Computed values

| Compound | Symmetry | System | Method | Atomic volume [A^3/atom] |
|---|---|---|---|---|
| Ga<sub>5</sub>AlSb<sub>6</sub> | #156 | at a pressure of 4.5 GPa | r²SCAN | 27.0 |
| ordered In<sub>0.5</sub>Al<sub>0.5</sub>N | #156 | (0001) in-plane biaxial strain of -0.5% | SevenNet-0 (machine-learned potential) | 13.2 |